r²SCAN+rVV10 predicts that monoclinic In$_{2}$PmTbTe$_{4}$ (space group P2/m, no. 10) has a reflectance at 450 nm of 50 %, a reflectance at 550 nm of 40 %, a reflectance at 633 nm of 37 % and a reflectance at 650 nm of 36 %.
r²SCAN gives monoclinic Au$_{2}$La$_{8}$Pd (space group C2/m, no. 12) a reflectance at 450 nm of 60 %, a reflectance at 550 nm of 66 %, a reflectance at 633 nm of 67 % and a reflectance at 650 nm of 67 %.
r²SCAN+U predicts that cubic Cu$_{3}$LaO$_{4}$ (space group Pm-3n, no. 223) has a reflectance at 450 nm of 19 %, a reflectance at 550 nm of 17 %, a reflectance at 633 nm of 12 % and a reflectance at 650 nm of 12 %.
r²SCAN gives orthorhombic In$_{5}$La (space group Immm, no. 71) a reflectance at 450 nm of 73 %, a reflectance at 550 nm of 76 %, a reflectance at 633 nm of 76 % and a reflectance at 650 nm of 76 %.
r²SCAN predicts that monoclinic GaLa$_{2}$Pd$_{2}$ (space group C2/m, no. 12) has a reflectance at 450 nm of 42 %, a reflectance at 550 nm of 53 %, a reflectance at 633 nm of 61 % and a reflectance at 650 nm of 62 %.
r²SCAN gives rhombohedral Al$_{8}$Sc$_{3}$Y (space group R3m, no. 160) a reflectance at 450 nm of 55 %, a reflectance at 550 nm of 64 %, a reflectance at 633 nm of 64 % and a reflectance at 650 nm of 62 %.
r²SCAN gives hexagonal BW$_{4}$Zr$_{9}$ (space group P6$_{3}$/mmc, no. 194) a reflectance at 450 nm of 56 %, a reflectance at 550 nm of 57 %, a reflectance at 633 nm of 58 % and a reflectance at 650 nm of 58 %.
r²SCAN predicts that tetragonal Al$_{9}$Nb$_{3}$Ti$_{4}$ (space group P4/mmm, no. 123) has a reflectance at 450 nm of 51 %, a reflectance at 550 nm of 53 %, a reflectance at 633 nm of 55 % and a reflectance at 650 nm of 56 %.
r²SCAN gives monoclinic CRu$_{2}$Sn$_{2}$Y$_{2}$ (space group C2/m, no. 12) a reflectance at 450 nm of 42 %, a reflectance at 550 nm of 42 %, a reflectance at 633 nm of 47 % and a reflectance at 650 nm of 48 %.
r²SCAN predicts that Ca2Cu3AuSn4 (space group P-4m2) has a reflectance at 450 nm of 49 %, a reflectance at 550 nm of 42 %, a reflectance at 633 nm of 59 % and a reflectance at 650 nm of 61 %.
r²SCAN predicts that tetragonal B$_{2}$CrV$_{2}$ (space group P4/mbm, no. 127) has a reflectance at 450 nm of 54 %, a reflectance at 550 nm of 53 %, a reflectance at 633 nm of 55 % and a reflectance at 650 nm of 55 %.
r²SCAN predicts that monoclinic Ca$_{2}$Cu$_{2}$Ga (space group C2/c, no. 15) has a reflectance at 450 nm of 61 %, a reflectance at 550 nm of 65 %, a reflectance at 633 nm of 67 % and a reflectance at 650 nm of 68 %.